At the r2SCAN+U level, Ni$_{3}$(BO$_{3}$)$_{2}$ kotoite shows a magnetic moment per atom of 0.00 μB per atom.
At the r2SCAN+rVV10 level, InGaS2 (space group I4/mcm) shows a volume of 22.8 Å^3/atom.
According to r2SCAN+U, Lu$_{2}$Mn$_{3}$O$_{6}$ (space group No. 2) has a magnetic moment per atom of 0.00 μB per atom.
Experimentally, BeO (P63mc) has a bulk modulus of 220.1 GPa (298 K, isothermal). According to r2SCAN+rVV10, BeO (space group P63/mmc) has an incompressibility of 111 GPa.
At the r2SCANh level, ZrNF (space group No. 14) shows a calculated smallest valence-to-conduction band separation at the same k-point of 3.72 eV, a mass per unit volume of 5.46 g/cm^3 and a decomposition energy (negative if stable) of -99 meV atom⁻¹.
At the r2SCAN linear response, Monte Carlo level, lanthanum dysprosium iron oxide (La3DyFe4O12) (space group Pm) shows a T_N (linear response) of 641 K.
At the r2SCAN meta-GGA level, Co$_{6}$H (space group No. 12) shows a max. atomic moment of 1.84 Bohr magnetons, a spontaneous magnetization of 1.89 T, a magnitude of the spin polarization at the Fermi level of 64 % and an energy by which FM order is favored over the best competing order of 212 meV per magnetic atom.
At the r2SCAN+U level, CrNbF$_{6}$ (space group No. 2) shows a formation energy of -3.06 eV per atom.
At the GGA-PBE level, VMnOsSi (space group No. 216) shows a mass per unit volume of 10.87 g/cm^3, a decomposition energy (negative if stable) of -31 meV atom⁻¹, a cohesive energy (E$_{coh}$) of 6.01 eV per atom and a DOS at E$_{F}$ of 0.35 per eV per atom.
At the GGA-PBE level, CrTiO$_{3}$ (space group No. 161) shows a calculated bandgap of 0.00 eV.
According to r2SCAN meta-GGA, La$_{2}$Pd$_{6}$Ge (space group No. 225) has a magnetic moment per atom of 0.00 μB per atom.
At the HSEsol level, Cs$_{2}$Ba$_{3}$GeCl$_{4}$ (space group No. 139) shows a magnetic moment per atom of 0.00 μB per atom.
According to r2SCAN meta-GGA, ScCl (space group No. 166) has a formation energy of -1.68 eV per atom.
According to r2SCAN meta-GGA, HfCoSn (space group No. 216) has an incompressibility of 129 GPa.
According to r2SCAN+D4, Te18Cl2 (space group C2) has a volume of 36.7 Å^3/atom.
According to optB86b-vdW, CsSnAs (space group No. 186) has a mass per unit volume of 5.08 g/cm^3 and a decomposition energy (negative if stable) of -19 meV atom⁻¹.